Computed values

r²SCAN run on PuBiNa2S4 (space group P2/m) finished: formation energy = -1.41 eV/atom
r²SCAN run on GaZnPdSc (space group F-43m) finished: formation energy = -0.64 eV/atom
r²SCAN run on CuCo (space group P-3m1) finished: formation energy = 0.05 eV/atom
r²SCAN+rVV10 run on TiAuCsSe3 (space group C2/m) finished: formation energy = -1.07 eV/atom
r²SCAN+U run on YFe2CmO6 (space group Pmc21) finished: formation energy = -2.79 eV/atom
r²SCAN run on FeMn5 (space group C2/m) finished: formation energy = 0.02 eV/atom
r²SCAN run on CaMoRuP2 (space group I-4m2) finished: formation energy = -0.81 eV/atom
r²SCAN run on Ag4Zn7Al (space group Cm) finished: formation energy = 0.01 eV/atom
r²SCAN run on Ga3ZnZr4 (space group Pmm2) finished: formation energy = -0.60 eV/atom
r²SCAN run on MnV2Si6 (space group C222) finished: formation energy = -0.37 eV/atom
r²SCAN run on Co2MnCr (space group P4/mmm) finished: formation energy = 0.03 eV/atom
r²SCAN run on YNbNi10 (space group Pmmm) finished: formation energy = -0.15 eV/atom
r²SCAN run on Au5Sr12N2 (space group C2/m) finished: formation energy = -0.63 eV/atom
r²SCAN run on Au2Ag6Pd (space group C2/m) finished: formation energy = -0.04 eV/atom
r²SCAN+rVV10 run on Rb2TeS2 (space group Cmc21) finished: formation energy = -0.99 eV/atom
r²SCAN+rVV10 run on Rb2WSe4 (space group Pnma) finished: formation energy = -0.98 eV/atom